Computed values

Compound & Symmetry & Case & Functional & Result \\
\hline
CaCu$_{2}$Se$_{2}$ & P-3m1 & in the CaCu$_{2}$S$_{2}$ lattice & SCAN & computed E$_{g}$ (direct) 1.544 eV \\
SrPtSn$_{2}$Ge & I4mm & - & DFT-PBEsol & elastic stiffness coefficient c$_{33}$ 117.6 GPa; elastic stiffness coefficient c$_{44}$ 31.60 GPa; isotropic Poisson ratio (VRH) 0.325; longitudinal wave velocity of the polycrystalline aggregate 3.739 km/s; polycrystalline shear wave velocity 1.905 km/s; θ$_{D}$^el 221.2 K \\